DFT results

## Cd4S2TeSe (P-4m2), 2 + 2 superlattice
PET-MAD-S 1.6 (machine-learned potential) results
E<sub>f</sub>: -0.73 eV atom⁻¹

## PbHfO3 (P4mm)
PBEsol results
E<sub>f</sub>: -2.65 eV atom⁻¹

## GaSe, two-dimensional (2D) nanosheet
rev-vdW-DF2 results
E<sub>f</sub>: -0.52 eV atom⁻¹

## ZrTaCN (R3m)
PBEsol results
E<sub>f</sub>: -1.24 eV atom⁻¹

## GeS2 (Ibam)
r2SCAN+rVV10 results
remark: doubtful: it includes the strain energy of another functional's geometry
E<sub>f</sub>: -0.42 eV atom⁻¹
lab value: GeS2 (phase not stated): formation enthalpy = -125.4 kJ/mol (298 K)

## NbWSSe<sub>3</sub> (Pmm2)
r2SCAN+rVV10 results
E<sub>f</sub>: -0.88 eV atom⁻¹

## Cs<sub>2</sub>Se (Fm-3m)
PET-OMat-S (machine-learned potential) results
E<sub>f</sub>: -1.09 eV atom⁻¹

## MoS2, sheet
PBE+D3(BJ) results
E<sub>f</sub>: -0.93 eV atom⁻¹

## Au<sub>3</sub>CuSb<sub>4</sub> (P2/m)
PET-OMAD-S (machine-learned potential) results
E<sub>f</sub>: -0.02 eV atom⁻¹

## Cs<sub>2</sub>MgCdBr<sub>6</sub> (P-6m2), periodic 2/2 multilayer
PBEsol results
E<sub>f</sub>: -1.62 eV atom⁻¹

## InGaAlAs<sub>3</sub> (Pc), periodic 2/2 multilayer
revPBE results
remark: doubtful: it includes the strain energy of another functional's geometry
E<sub>f</sub>: -0.34 eV atom⁻¹

## Li2TaNbO6 (R3)
SevenNet-0 (machine-learned potential) results
E<sub>f</sub>: -2.63 eV atom⁻¹

## NbWMo<sub>2</sub>C<sub>2</sub>Si<sub>2</sub> (P3m1), periodic 1/1 multilayer
PET-OMat-S (machine-learned potential) results
E<sub>f</sub>: -0.15 eV atom⁻¹

## Cd<sub>2</sub>MnNiS<sub>4</sub> (P3m1), periodic 1/1 multilayer
PBE results
E<sub>f</sub>: -0.44 eV atom⁻¹

## NaAsSe<sub>2</sub> (Cm)
PBEsol results
E<sub>f</sub>: -0.49 eV atom⁻¹

## Ta2Nb2AsP3 (Pm), 2 + 2 superlattice
PBEsol results
remark: doubtful: it includes the strain energy of another functional's geometry
E<sub>f</sub>: -0.96 eV atom⁻¹

## Y<sub>2</sub>Te<sub>2</sub>Se, two-dimensional (2D) nanosheet
revPBE+D3(BJ)-ATM results
E<sub>f</sub>: -1.42 eV atom⁻¹

## FeCoNi<sub>2</sub>B<sub>4</sub> (Pmm2), periodic 2/2 multilayer
SevenNet-l3i5 (machine-learned potential) results
E<sub>f</sub>: -0.30 eV atom⁻¹

## CsSnClI<sub>2</sub> (Pmmm)
PBE results
remark: doubtful: it includes the strain energy of another functional's geometry
E<sub>f</sub>: -1.17 eV atom⁻¹

## Hf<sub>2</sub>S<sub>2</sub>TeSe (P3m1), periodic 2/2 multilayer
PBE+D3(BJ) results
E<sub>f</sub>: -1.38 eV atom⁻¹

## FeB (Cmcm)
r2SCAN results
remark: doubtful: it includes the strain energy of another functional's geometry
E<sub>f</sub>: -0.26 eV atom⁻¹
lab value: FeB (Pnma): formation enthalpy = -71.13 kJ/mol (298 K)

## HfZrCN (P3m1), periodic 1/1 multilayer
PET-MAD-S 1.6 (machine-learned potential) results
E<sub>f</sub>: -1.43 eV atom⁻¹

## V<sub>3</sub>Mn<sub>3</sub>SnPb (P3m1), periodic 2/2 multilayer
PBEsol results
E<sub>f</sub>: 0.12 eV atom⁻¹

## HfZrSeSTe<sub>2</sub> (Pm), periodic 1/1 multilayer
PBEsol results
remark: doubtful: it includes the strain energy of another functional's geometry
E<sub>f</sub>: -1.16 eV atom⁻¹